Simulation summary

Within r2SCAN+rVV10, an O atom (bonded to 2 H, and to Ga of the surface; donating an H bond to O) of intact adsorbed H2O on amorphous InGaZnO4 with 6.9 OH per nm² (coverage 0.86 per nm²) (remark: one small patch, and a learned potential made the glass; the surface is metastable, as it has a lower form) is found to have a shortest bond length O-H of 0.97 Å, a longest bond length O-H of 1.00 Å, a bond length O-Ga (to the surface) of 2.19 Å, a hydrogen-bond length from H to its acceptor (donated to O) of 1.62 Å and a height above the adsorbate-free surface's top heavy atom of -1.5 Å.
The reaction O-H* + HfCl4 → O-HfCl3* + HCl at a full inhibitor layer of CF3COOH (bound by CF3COOH + OH* → C2O2F3* + H2O; 3.4 per nm²) on a-SiO2 (4.1 OH/nm²) (1.45 nm² surface unit cell) was studied in optB88-vdW//r2SCAN+rVV10 (remark: not checked against measurements; one patch of a glass that a learned potential made; the slab has a lower form), where its transition-state energy (relative to the separated reactants) equals 0.48 eV, its activation barrier (from the adsorbed state) equals 1.25 eV, its shift of the transition-state energy by the inhibitor (inhibited less uninhibited surface, each at its best site) equals 1.17 eV, its reaction energy (from the separated reactants to the adsorbed products) equals 0.44 eV and its reaction energy (from the separated reactants to the separated products) equals 0.41 eV.